| formula | symmetry | case | method | mean NN distance [angstrom] | minimum first-shell distance around Ti [angstrom] | longest Ti–neighbour distance in the first coordination sphere [angstrom] |
|---|---|---|---|---|---|---|
| ordered NbTi3Si3.5Ge0.5 | #47 | under +2.25% shear between [100] and [010] | DFT-r2SCAN | 2.596 | 2.551 | 2.941 |